With harmonic transition-state theory on rev-vdW-DF2, we obtain for O2* → 2 O* on Cp-precovered Rh(111) (1.3 Cp/nm²) (slab cell with a surface area of 1.57 nm²) (remark: this method missed its lab check on clean surfaces' barriers) a decadic logarithm of the forward rate coefficient in s⁻¹ at 200 °C of 12.5, a decadic logarithm of the forward rate coefficient in s⁻¹ at 300 °C of 12.6, a decadic logarithm of the forward rate coefficient in s⁻¹ at 400 °C of 12.7 and a log10 of the site-normalized backward rate constant in s⁻¹ at unit coverages, 300 °C of -9.8.
With r²SCAN + T-matrix and Boltzmann transport, we obtain for a Hf_Zn center in ZnInGaO4 (zinc indium gallium oxide) (R3m) (orientationally averaged, ordered configuration, +2 charge state, without scattering by free carriers) (remark: this method missed its lab check on dopants that give free carriers; the defect's scattering is probably a little low; the real, disordered material conducts heat much less well) a κ_lat(300 K) at a defect concentration of 1×10¹⁷ cm⁻³ of 24.8 W/mK, a lattice component of the thermal conductivity at 300 K with 1 × 10¹⁸ defects per cm³ of 24.7 W/mK, a 300 K lattice thermal conductivity at a defect density of 1E19 cm-3 of 23.9 W/mK, a κ_ph (T = 300 K, N_def = 1 × 10²⁰ cm⁻³) of 19.5 W/mK and a 300 K lattice thermal conductivity at a defect density of 1E21 cm-3 of 10.8 W/mK.
Calculations on the H_i–C_Al pair in α-Al2O3 (R-3c) (charge +2, C1 symmetry, atom: the defect's C, with 3 O as neighbours) with r2SCAN meta-GGA (remark: may depend on the cell's size and k-points) yield a maximum eigenvalue of the atom's 3×3 on-site Hessian block (all other atoms frozen) of 73.4 eV/Å², a middle eigenvalue of the on-site force-constant matrix with all other atoms held fixed of 73.1 eV/Å² and a minimum principal value of the onsite force-constant tensor Φ_ii (all other atoms clamped) of 23.4 eV/Å².
With r²SCAN+rVV10, we obtain for SiH2I2 on the 2×1 Si(100) surface, each dimer half OH- and half H-terminated, with the OH ends all on one side of the row (not dissociated, surface concentration 0.85E14 cm-2) a Q_Bader(adsorbate), net of 0.03 e and an adsorption-induced vacuum level shift of 0.22 eV.
Calculations on TiSi2 (Fddd) (C54 structure, axes b < a < c, in tension along [100], other stresses relaxed) with r2SCAN meta-GGA yield a strain energy at 1% tensile strain of 1.4 meV atom⁻¹, a strain energy at 2.5% tensile strain of 8.3 meV atom⁻¹, a strain energy at 5% tensile strain of 30.9 meV atom⁻¹, a strain energy at 7.5% tensile strain of 64.1 meV atom⁻¹, a strain energy at 8.8% tensile strain of 83.8 meV atom⁻¹ and a strain energy at 10% tensile strain of 105.1 meV atom⁻¹.
Calculations on CH adlayer on Si-terminated CoSi2(111) (slab cell with a surface area of 1.12 nm²) with optB88-vdW//rev-vdW-DF2 (remark: not checked against measurements; the surface itself rearranges; lies above a mixture of thinner and denser layers in rev-vdW-DF2) yield a ΔE_f per adsorbate at 3.6 nm^-2 vs. CH4(g) and H2(g), mean of 1.68 eV and a ΔE_f per adsorbate at 5.4 nm^-2 vs. CH4(g) and H2(g), mean of 1.57 eV.
Calculations on a C atom (bonded to 3 H and C) of intact adsorbed butanal on dried amorphous SiO2 surface with strained, exposed Si and a free OH density of 1.4 nm⁻² (adsorbed at a surface density of 0.69 × 10¹⁴ per cm²) with r²SCAN+rVV10 (remark: one small patch, and a learned potential made the glass; the surface is metastable, as it has a lower form; at best metastable, as a reacted form is lower) yield a bond distance R(C–H) of 1.09 Å, a d_C-C of 1.52 Å and a z coordinate relative to the highest non-hydrogen atom of the slab without adsorbate of 1.6 Å.
Calculations on H2 adsorbed on Ru(10-15) with optB88-vdW//rev-vdW-DF2 (remark: the same calculation in rev-vdW-DF2 missed its lab check) yield an adsorption energy ΔE_ads (exothermic negative) of -0.55 eV.
With a collision-limit estimate on r²SCAN-D4//PBE0-D3(BJ), we obtain for the gas-phase reaction [TaH5]2 → 2 TaH5 (remark: not checked against measurements) a log10 of the upper limit to the high-pressure-limit rate constant (s⁻¹) at 200 °C of -14.5, a log10 of the upper limit to the high-pressure-limit rate constant (s⁻¹) at 300 °C of -8.8 and a log10 of the upper limit to the high-pressure-limit rate constant (s⁻¹) at 400 °C of -4.8.
With r2SCAN meta-GGA, we obtain for Si dangling bond back-bonded to one Ge, one O and one Si near the interface of HfO2/SiO2 on Si0.75Ge0.25(001) pseudomorphically strained to Si (0.6 Å into the Si0.75Ge0.25 from interface 1, the upper (001) face of Si0.75Ge0.25 against SiO2, total charge +1, reaction: Si-H + H in a bond of the channel → bare Si + H2) (remark: one path at one site in one model; only H's modes are counted; the same calculation in HSE06 missed its lab check) a change in forward barrier height due to zero-point energy, for hydrogen of -0.102 eV, a ZPE correction to the forward barrier (D) of -0.072 eV, a zero-point correction to the reverse barrier with hydrogen of -0.005 eV, a zero-point energy correction to the reverse barrier for deuterium of -0.004 eV, a change in reaction energy due to zero-point energy, for hydrogen of -0.097 eV and a ΔZPE of reaction for D of -0.068 eV.
Calculations on the Hf_Si–B_Si pair in β-Si3N4 (charge -1, C1 but nearly Cs symmetry, local vibrational mode: the 2nd highest of 3, in a phonon gap) with r2SCAN meta-GGA (remark: its lab check passed, but had no case like this) yield a harmonic wavenumber of 815 cm-1 and an ω_harm (defect B: ¹¹B → ¹⁰B) of 823 cm-1.
Calculations on Pt(111) + 11.2 I/nm² (adsorbed on the bare surface) (0.80 nm² slab cell) with r²SCAN+rVV10 (remark: a rebuilt layer, which a real surface needn't reach; r2SCAN+rVV10's magnetism here may be an artefact) yield a back-bond scission count per cell of 9.
Calculations on the (11-22) symmetric tilt grain boundary about the [1-100] axis in hcp Os with PBEsol + SOC + Landauer transport (remark: the same calculation in r2SCAN missed its lab check) yield a RA product of 0.547 fΩ m², an average electron reflection coefficient of 42.0 % and an areal Landauer conductance of 0.7669 ×10¹⁵ S/m².
With ωB97M-V/SMD//B3LYP-D4 with 12 explicit outer waters, we obtain for the aqueous equilibrium [Co(H2O)6]³⁺ + NO3⁻ ⇌ [Co(NO3)(H2O)5]²⁺ + H2O (ligand, in any protonation state: nitrate) (remark: this method missed its lab check; the method's mean absolute error on like measurements is 1.8 log units) a log10 of the stability constant at 25 °C of 1.3 and a standard Gibbs free energy of reaction at 25 °C of -7.2 kJ mol⁻¹.
With scalar-relativistic r²SCAN, we obtain for an isolated neutral Co–Tl atom pair (lowest-energy spin-unrestricted solution found) a 2M_S at R = 0.8 Å of 2, a 2M_S at R = 0.9 Å of 2, a 2M_S at R = 1 Å of 2, a 2M_S at R = 1.1 Å of 2, a 2M_S at R = 1.2 Å of 2 and a 2M_S at R = 1.3 Å of 0.00.
Calculations on an isolated neutral He–Re atom pair (minimum-energy electronic state among those found) with scalar-relativistic r²SCAN yield an energy difference ΔE between the second-lowest and lowest electronic configurations found at a separation of 0.9 Å of 0.10 eV, an energy difference ΔE between the second-lowest and lowest electronic configurations found at a separation of 1 Å of 0.09 eV, an energy difference ΔE between the second-lowest and lowest electronic configurations found at a separation of 1.1 Å of 0.04 eV, an energy difference ΔE between the second-lowest and lowest electronic configurations found at a separation of 1.2 Å of 0.02 eV, an energy difference ΔE between the second-lowest and lowest electronic configurations found at a separation of 1.3 Å of 0.07 eV and an energy difference ΔE between the second-lowest and lowest electronic configurations found at a separation of 1.4 Å of 0.12 eV.
With ωB97X-D3(BJ), we obtain for the gas-phase reaction Hf(CH3)2Cp2 + cyclo[NHSiH2NHSiH2] → Hf(NHSiH2NHSiH2(cyclo[CHCHCHCHCH]))(CH3)2Cp (second reactant: a molecular model of a silazane ring of two Si; surface modeled: silicon nitride) (remark: another of the model's groups binds in the highest saddle, which may lie too low; a structure keeps a stray imaginary mode) an entropy of activation at 298 K with respect to the free reactants (singlet channel, 1 bar standard state) of -201.7 J/(mol K) and a ZPVE term in the enthalpy barrier for the singlet channel with respect to infinitely separated reactants of 8.1 kJ mol⁻¹.
Calculations on hexagonal SiC (4H, P6₃mc) containing 7.6×10²⁰ As atoms/cm³ in place of 1.56% of the C atoms (ordered neutral h-site dopants, 4 Si neighbors, undoped-host lattice (r2SCAN), site sym. 3m, w/o SOC) with LAK on r²SCAN geometries (remark: not checked against measurements; another form is close in energy, and other methods may prefer it) yield a doping-induced shift of the lowest level of the split conduction band edge of -0.332 eV, a spectral weight of the lowest sublevel of the split CBM of 25 %, a change in energy on doping of the second-lowest level arising from the conduction band edge splitting of -0.013 eV and a spectral weight of the second-lowest level formed by splitting of the conduction band edge E_c of 73 %.
With LAK ΔSCF on r²SCAN geometries, we obtain for a Ga atom (neighbours O at 1.93, 1.95, 1.98 and 2.02 Å; H at 1.56 Å; nearest metal Ga at 3.01 Å; 1.56 Å from the defect) at interstitial H (charge -1; as H on metal; nearest metals Ga at 1.6 Å, Zn at 2.5 Å, Ga at 2.7 Å, In at 2.9 Å and In at 3.3 Å) in non-crystalline In–Ga–Zn oxide with [In]:[Ga]:[Zn] = 1:4:1 (remark: not checked against measurements; a learned potential made the glass; usually not the lowest form at this charge; without the cell's charged background, about 0.2 eV higher per unit of positive charge) a Ga 2p core-level binding energy shift relative to the Ga average in the defect-free film of -0.30 eV.
Calculations on a free-standing (011) film of 7 cation layers cut from monoclinic (P21/c) HfO2 (bare) with one-shot HSE06 on r²SCAN+rVV10 orbitals and geometries (remark: this method missed its lab check; the k-mesh can miss a band edge) yield an ionization energy from the bulk VBM at the surface with the higher vacuum level of 7.59 eV and an ionisation potential from the bulk valence band maximum at the lower-vacuum-level face of 7.10 eV.
With PBE0-D3(BJ)/SMD//B3LYP-D4, we obtain for the aqueous cleavage of the Si-F bond of SiH2(SiH3)-F (a cluster model of silicon after a halogen's etch) by OH⁻ (3 further explicit waters, etchant at 1 mol/L, associative path) (remark: this method missed its lab check) a Gibbs energy change ΔG for forming the prereaction complex from the separated reactants at 25 °C of 35.0 kJ mol⁻¹, a G(adduct intermediate) − G(separated reactants) at 25 °C of -13.7 kJ mol⁻¹, a Gibbs free energy of TS2 (Si–F bond cleavage) relative to the separated reactants at 25 °C of -7.4 kJ mol⁻¹ and a ΔG of the product complex vs. separated reactants (25 °C) of -32.6 kJ mol⁻¹.
Calculations on the gas-phase ion-pair formation e⁻ + ZnMe(NC4H8) → Zn(NC4H8)⁺ + CH3⁻ + e⁻ (ligand: pyrrolidino) with ωB97M-V//ωB97X-D3(BJ) (remark: not checked against measurements) yield a thermochemical reaction threshold ΔE(0 K) of 10.23 eV.
Calculations on a H_O center in wurtzite BeO (defect charge -1, off-center H resembling an interstitial next to a vacancy, scattering by free carriers excluded, 1e20 defects per cm³) with PBEsol (partly with r²SCAN force constants) + T-matrix and Boltzmann transport (remark: the same calculation in r2SCAN missed its lab check on dopants that give free carriers; the defect's scattering is probably a little low) yield a mean phonon-defect scattering rate at 3 THz (force-constant perturbation only) of 1.9 ns⁻¹, a mean phonon-defect scattering rate at 4 THz (force-constant perturbation only) of 7.6 ns⁻¹, a mean phonon-defect scattering rate at 6 THz (force-constant perturbation only) of 84 ns⁻¹, a mean phonon-defect scattering rate at 8 THz (force-constant perturbation only) of 180 ns⁻¹, a mean phonon-defect scattering rate at 12 THz (force-constant perturbation only) of 150 ns⁻¹ and a mean phonon-defect scattering rate at 16 THz (force-constant perturbation only) of 140 ns⁻¹.
Calculations on Cu(111) with adsorbed CH3C(CH)(CH3)NH2 with r²SCAN+rVV10//rev-vdW-DF2 (remark: the same calculation in rev-vdW-DF2 missed its lab check) yield a formation energy w.r.t. CH4(g) + NH3(g) + H2(g) of 3.66 eV.
Calculations on the reaction Si-O + H2O → Si-OH + H-O of one molecule with one Si-O bond in organosilicate glass (SiCOH) with 25% of its bridges as Si-CH2-Si (Si32C16O48H32 model) (for one 1.63 Å Si–O bond chosen for its low-energy transition state, attacked Si coordinated by 4 O, leaving O by 2 Si, Si–O–Si angle 134°) with r²SCAN+rVV10 (remark: this method missed its lab check on reaction energies; the glass is a bond-switching model) yield a Gibbs energy of reaction Δ_rG (25 °C, all partial pressures 1 bar) of 0.56 eV, a Gibbs energy of reaction Δ_rG (400 °C, all partial pressures 1 bar) of 1.16 eV and a Gibbs energy of reaction Δ_rG (900 °C, all partial pressures 1 bar) of 1.92 eV.
Calculations on the gas-phase dissociation NbF⁺ → Nb + F⁺ with ωB97M-V//ωB97X-D3(BJ) (remark: not checked against measurements) yield a ΔE_diss(0 K) of 16.10 eV.
Calculations on Pca2₁ ZrO2 with 6.25% Sc on cation sites, compensated by vacancies on 1.56% of O sites (Zr30Sc2O63 SQS (one configuration), (001) film strained biaxially by 0%, collective polarization reversal, o-t-o path) with r²SCAN+rVV10 yield a mean anion displacement relative to the cations of 0.541 Å and an effective charge per anion over the polarisation reversal path of -1.97 e.
With r²SCAN + Boltzmann transport with a constant mean free path, we obtain for SrAu2Sn2 (P4/nmm) (r2SCAN structure) (remark: this method missed its lab check) an apparent carrier concentration from the magnitude of the mean Hall coefficient at 295 K of 2.23 ×10²² cm⁻³ and a Hall mobility per nm of mean free path at 295 K of 1.78 cm² V⁻¹ s⁻¹.
With ωB97M-V//ωB97X-D3(BJ), we obtain for the gas-phase dissociative ionization e⁻ + MnCp → Mn + Cp⁺ + 2 e⁻ (remark: not checked against measurements; unsure, as CCSD(T) disagrees) a thermochemical reaction threshold ΔE(0 K) of 10.50 eV.
With r²SCAN+rVV10, we obtain for a neutral S atom on C's site in H-terminated 4H-SiC(000-1) (A_cell = 0.98 nm²) (remark: includes a rearrangement of the surface) a Hirshfeld charge of the S atom (in the third atomic layer) of 0.07 e.
With r2SCAN meta-GGA, we obtain for an O atom (bonded to 2 In and 1 Zn; to 3 In and 1 Zn without the defect; 2.67 Å from the defect) at an O vacancy holding one H (charge -1; as H on metal; the missing O was bonded to 3 In; nearest metals In at 2.0 Å, In at 2.0 Å, In at 2.2 Å, In at 3.3 Å and In at 3.8 Å) in amorphous In-Zn-O with In:Zn = 2:1 (remark: not checked against measurements; a learned potential made the glass; the structure isn't a minimum in HSE06; it may ionize in a larger cell; metals trap two of the electrons, and in HSE06 such forms are almost never as stable as charge +1; includes a lasting rearrangement of the glass; without the cell's charged background, about 0.2 eV higher per unit of positive charge; with the core hole its sign may differ) an O 1s binding energy shift in the initial-state approximation, relative to the O mean in the pristine film of -0.51 eV and an initial-state contribution to the O 1s binding energy shift, referenced to the same atom with no defect present of -0.29 eV.
Calculations on a Zr_As center in As2Se3 (C2/m) (Wyckoff letter i, multiplicity 4, first shell of 6 Se, mean neighbour distance 2.68 Å, atoms exchanged with the pure elements) with rev-vdW-DF2 with HSE06 band edges (remark: not checked against measurements) yield a formation energy ΔE_f with the Fermi level at the center of the bandgap of -3.36 eV and a favoured charge state with the Fermi energy at the middle of the band gap of 1 e.